WPtSi [Pnma] | MACE-MPA-0 (machine-learned potential) (remark: doubtful: it relaxed to a cell whose proportions differ from the given one's by over 8%) | G_H 52.56 GPa | VRH Young's modulus 147.3 GPa
CuAu-ordered GaAs0.5Sb0.5, +3% (001) biaxial strain, out-of-plane dimension fixed | PBE+D3(BJ) (remark: without LO-TO splitting) | highest-frequency Γ mode without LO–TO splitting 237 cm^-1
BiVSe4 [P-6m2] | r2SCAN | electronic DOS in a window of about ±0.2 eV centered on the Fermi energy 0.450 states/eV per atom | spin polarization P close to the Fermi level 22.85 % | highest spin moment of any atom 1.270 μB
ordered Hf0.4Ti0.6N [I4/mmm] | PBEsol | cell parameter a 3.074 Å | unit-cell edge length c 21.72 Å | density 9.231 g/cm^3 | mean nearest-neighbour distance 2.122 Å